With LDA, we obtain for MgZnNa<sub>4</sub>Si<sub>2</sub>Se<sub>8</sub> in Amm2 (remark: doubtful: it includes the strain energy of another functional's geometry) an enthalpy of mixing ΔH<sub>mix</sub> from the I-42m end members MgNa<sub>2</sub>SiSe<sub>4</sub> and ZnNa<sub>2</sub>SiSe<sub>4</sub> of 1.922 meV atom⁻¹.